{"formula": "bare β-Ga2O3(010)", "case": "surface Ga atom (bonded to 3 O, and to I of the adsorbate; 0.2 Å above the adsorbate-free surface's top heavy atom) beside reacted SiH2I2 (split into SiH2 (on O) and 2 × I (on Ga)), coverage 0.73 per nm²", "xc": "r2SCAN ΔSCF on r2SCAN+rVV10 geometries", "remark": "its lab check passed, but had no case like this; the surface is metastable, as it has a lower form; other products may be lower", "core-level Ga 2p3/2 binding-energy shift (relative to the substrate's own line) [eV]": -0.25, "initial-state part of the Ga 2p3/2 shift (relative to the substrate's own line) [eV]": 0.07, "final-state (screening) part of the Ga 2p3/2 shift (relative to the substrate's own line) [eV]": -0.32}
{"formula": "pristine GaN (101̄0) facet", "case": "surface Ga atom (bonded to 3 N, and to O of the adsorbate; level with the adsorbate-free surface's top heavy atom) beside intact adsorbed N2O, coverage 1.01 per nm²", "xc": "HSE06 ΔSCF on r2SCAN+rVV10 geometries", "remark": "its lab check passed, but had no case like this", "core-level Ga 2p3/2 binding-energy shift (relative to the substrate's own line) [eV]": 0.49}